Computed values

Calculations on a C atom (in C9H16HfN2; bonded to H, 2 C and Hf; one of 5 alike) of the adsorbed product of the step O-Hf(C5H5)(NMe2)2* + H → O-Hf(C5H5)(NMe2)(NMeCH2)* + H2 (earlier: HfCp(NMe2)3 binds at O-H and loses NMe2 as HNMe2) on α-cristobalite SiO2(101) slab with single (Q3) silanols at a coverage of 4.9 nm⁻² (adsorbate coverage of 0.61 per nm²) with HSE06 ΔSCF on r2SCAN+rVV10 geometries (remark: its lab check passed, but had no case like this; the product may have lower forms) yield a BE(C 1s) relative to E_vac of the surface prior to adsorption (single-line experimental calibration) of 290.28 eV.